We ran EV93 on La2MoO6 in I-42m and found that its median optical transition energy is 7.776 eV.
We ran DFT-PBEsol on barium calcium oxide (BaCaO2) in #129 and found that its median optical transition energy is 7.070 eV.
When cadmium selenide (CdSe) in #217 (in the unit cell of HgSe) is calculated with DFT-PBEsol, the median optical transition energy is 4.084 eV.
We ran DFT-r2SCAN on Mg2Cd2Se3Te in #156 and found that its median optical transition energy is 5.692 eV.
We ran rev-vdW-DF2 on Se in P-1 (at 1 GPa) and found that its median optical transition energy is 2.752 eV.
We ran DFT (LDA) on SiCl4 in #217 (at 1.5 GPa) and found that its median optical transition energy is 9.733 eV and its orientationally averaged effective hole mass (harmonic average) is 1.680 m₀.
When Pb2H3Cl in #164 (in the unit cell of Pb2H3Br) is calculated with DFT-r2SCAN, the median optical transition energy is 4.404 eV.
We ran DFT-r2SCAN on alpha-Ga2O3 in #167 (+4.5% [11-20]/[1-100] shear strain) and found that its median optical transition energy is 10.63 eV, its strain energy is 6.866 meV/atom and its shear stress σ_s is 5.097 GPa.
When thallium rubidium potassium chloride (TlRbK2Cl4) in #10 is calculated with DFT-r2SCAN, the median optical transition energy is 9.315 eV.
When BiSbSi2O7 in C2 is calculated with DFT-r2SCAN, the median optical transition energy is 7.795 eV.
When calcium bismuth hafnium oxide (CaBi2HfO6) in #146 (at 8 GPa) is calculated with DFT-PBEsol, the median optical transition energy is 6.194 eV.
When NbInP2O8 in #12 (at 9 GPa) is calculated with Hartree-Fock, the median optical transition energy is 13.88 eV.